Simulation summary

| Crystal | Symmetry | System | expt. | Method | Result |
|---|---|---|---|---|---|
| tetragonal MoTa | P4/nmm | - | - | AM05 | density of states within about 0.2 eV of the Fermi energy 0.580 states/eV per atom; average Fermi velocity 7.359 10⁵ m/s |
| tetragonal Ga₃Nb | I4/mmm | on the lattice of NbAl3 | - | r²SCAN | density of states within about 0.2 eV of the Fermi energy 0.136 states/eV per atom; intraband plasma frequency ωp (isotropic average) 2.136 eV; ab-plane unscreened plasma frequency 2.125 eV; free-carrier plasma energy in the c direction 2.157 eV; direction-averaged ρλ 51.10 10⁻¹⁶ Ω m²; in-plane ρλ product 56.45 10⁻¹⁶ Ω m² |
| orthorhombic WB | - | - | - | r²SCAN | density of states within about 0.2 eV of the Fermi energy 0.375 states/eV per atom; average Fermi velocity 6.861 10⁵ m/s; intraband plasma frequency ωp (isotropic average) 7.478 eV; direction-averaged ρλ 7.158 10⁻¹⁶ Ω m² |
| CsCl-type CdLa | - | - | - | LDA | density of states within about 0.2 eV of the Fermi energy 1.250 states/eV per atom; average Fermi velocity 3.504 10⁵ m/s; G_Hill 17.91 GPa; Young's modulus (Voigt–Reuss–Hill average) 48.52 GPa; elastic stiffness coefficient c11 63.05 GPa; elastic stiffness coefficient c12 51.98 GPa |
| AlB2-type HfB₂ | - | - | shear modulus 228 GPa, Young's modulus 500 GPa (AlB2 type) | PBEsol | density of states within about 0.2 eV of the Fermi energy 0.098 states/eV per atom; G_Hill 257.4 GPa; Young's modulus (Voigt–Reuss–Hill average) 583.9 GPa; elastic stiffness coefficient c11 626.6 GPa; elastic stiffness coefficient c12 67.24 GPa; elastic stiffness coefficient c13 133.5 GPa |
| B2 RuTi | Pm3̄m | +1% biaxial strain in the (001) plane | - | r²SCAN | density of states within about 0.2 eV of the Fermi energy 0.239 states/eV per atom; average Fermi velocity 6.555 10⁵ m/s; intraband plasma frequency ωp (isotropic average) 4.642 eV; ab-plane unscreened plasma frequency 4.613 eV; free-carrier plasma energy in the c direction 4.698 eV; direction-averaged ρλ 16.72 10⁻¹⁶ Ω m² |
| trigonal MoTiSi | P3m1 | - | - | PBE | density of states within about 0.2 eV of the Fermi energy 0.636 states/eV per atom; average Fermi velocity 3.007 10⁵ m/s |
| cubic MgPt | P2₁3 | - | - | LDA | density of states within about 0.2 eV of the Fermi energy 0.372 states/eV per atom |